Simulation summary

When a neutral S vacancy (site 1 of 8) in NbWMo2S8 (space group P1) (24-atom cell, from the pure elements) is calculated with r2SCAN+D3(BJ), the defect formation energy is 3.73 eV.
We ran DFT (LDA) on a neutral As-on-Ga antisite in ordered Ga0.5Al0.5As0.5Sb0.5 (space group R3m) (under +0.8% of biaxial strain in the (0001) plane (on the ordered crystal's own axes), 28-atom cell, from the pure elements) (remark: doubtful: it includes the strain energy of another functional's geometry) and found that its defect formation energy is 1.27 eV.
We ran PET-OMat-S (machine-learned potential) on a neutral P vacancy (next to 1 Al and 3 Ga) in InGaAlP3 (space group P3m1) (24-atom cell, from the pure elements) and found that its defect formation energy is 3.21 eV.
When a neutral Pd-on-As antisite in pyrite-type palladium diarsenide (24-atom cell, Pd-rich) is calculated with DFT-PBE (remark: doubtful: it includes the strain energy of another functional's geometry), the defect formation energy is 0.86 eV.
When a neutral Se-on-Te antisite (site 1 of 3) in ordered MoS0.25SeTe0.75 (space group P3m1) (48-atom cell, from the pure elements) is calculated with DFT (LDA) (remark: doubtful: it includes the strain energy of another functional's geometry), the defect formation energy is -0.79 eV.
When a neutral O vacancy in Ge2CO2 (space group I-4m2) (25-atom cell, from the pure elements) is calculated with DFT (LDA) (remark: doubtful: it includes the strain energy of another functional's geometry), the defect formation energy is 3.99 eV.
We ran MACE-MPA-0 (machine-learned potential) on a neutral Bi vacancy (site 1 of 2) in GeBi2Sb2Te7 (space group P3m1) (48-atom cell, from the pure elements) (remark: doubtful: it includes the strain energy of another functional's geometry) and found that its defect formation energy is 1.69 eV.
We ran LAK on a neutral O vacancy (site 2 of 3) in Ba3TiFe2O9 (space group P-3m1) (30-atom cell, from the pure elements) (remark: doubtful: it includes the strain energy of another functional's geometry) and found that its defect formation energy is 1.20 eV.
We ran SCAN on a neutral S vacancy (site 2 of 4) in ordered Hg0.5Zn0.5Ga2S4 (space group P1) (28-atom cell, from the pure elements) (remark: doubtful: it includes the strain energy of another functional's geometry) and found that its defect formation energy is 3.10 eV.
We ran PBE+D4 on a neutral N vacancy (next to 3 Al and 1 In) in InAl2N3 (space group Cmc2_1) (24-atom cell, from the pure elements) (remark: doubtful: it includes the strain energy of another functional's geometry) and found that its defect formation energy is 4.69 eV.
We ran DFT-r2SCAN on a neutral Sb vacancy in sodium metaantimonite (space group C2/c) (32-atom cell, from the pure elements) (remark: doubtful: a reported test of magnetic order or of stability may not show what is said of it) and found that its defect formation energy is 2.52 eV.
We ran DFT-PBEsol on a neutral Ta vacancy in tantalum disilicide (space group P3_212) (27-atom cell, Ta-rich) and found that its defect formation energy is 3.61 eV.